Simulation summary

Within DFT (r2SCAN), O vacancy with added H near the amorphous HfO2/amorphous Al2O3 interface (d_int = 0.1 Å (in a-Al2O3, from interface #1)) (remark: one site in one model; a lower structure may be missing; the passivant doesn't stay bonded at the defect; binding against interstitial H probably comes from the glass's unlike sites, not an attraction; its depth differs with its charge; not checked against measurements) is found to have a binding energy of H relative to interstitial H at 4.6 Å into the amorphous Al2O3, positive for bound, EF at the a-HfO2 midgap of 0.49 eV.
Within DFT (r2SCAN), an O atom (bonded to 4 Zn; 3.11 Å from the defect) at an O vacancy holding one H (charge +1; as H on metal; the missing O was bonded to 4 Zn; nearest metals Zn at 1.9 Å, Zn at 2.0 Å, Zn at 2.1 Å, Zn at 3.1 Å and Zn at 3.1 Å) in a-InZnO (In:Zn = 1:5) (remark: not checked against measurements; a learned potential made the glass; without the cell's charged background, about 0.2 eV higher per unit of positive charge; with the core hole its sign may differ) is found to have an initial-state contribution to the O 1s binding energy shift from the average over O atoms in the defect-free film of 0.16 eV and an O 1s binding energy shift in the initial-state approximation, relative to the same atom without the defect of -0.12 eV.
Within hybrid DFT (HSE06), antisite P on the Ga sublattice in zinc-blende GaP (charge +1, spin 1/2, about C3v symmetry, nucleus: Ga with 4 P at 2.35 to 2.43 Å, 4.57 Å from the atom with the most spin, mean of 6 alike) is found to have an integrated spin magnetization in the atom's Voronoi volume of 0.001 electrons, a local p-channel spin population (PAW-sphere projection) of -0.001 electrons and a Nd↑ − Nd↓ in the atom's PAW sphere of 0.001 electrons.
the gas-phase dissociative ionization e⁻ + Mo(vtms)(CO)4 → Mo(CO)4 + SiMe3(vinyl)⁺ + 2 e⁻ (vtms: vinyltrimethylsilane) was studied in ωB97M-V//ωB97X-D3(BJ) (remark: not checked against measurements; a structure keeps a stray imaginary mode), where its thermodynamic threshold energy at 0 K equals 10.64 eV.